{"formula": "Nb impurity at the (11-21) symmetric tilt boundary with [1-100] tilt axis in hexagonal close-packed Ru", "case": "one solute atom per 0.84 nm²", "xc": "r²SCAN", "remark": "not checked against measurements; the host has moments that may be an artifact", "free-surface segregation energy from a substitutional site in bulk Ru (negative if bound) (solute left where the cleavage finds it) [eV]": -0.56}
{"formula": "Ni at the coincidence boundary between Ru (0001) and TiN (001)", "case": "one solute atom per 1.01 nm², matched at 16:11 surface cells, rotated by 4.3°, TiN strained by 3.1% and -0.2%", "xc": "r²SCAN", "remark": "not checked against measurements; an idealized interface, with no sites tried inside the TiN", "free-surface segregation energy from a substitutional site in bulk Ru (negative if bound) (solute on the Ru fracture surface) [eV]": -0.46}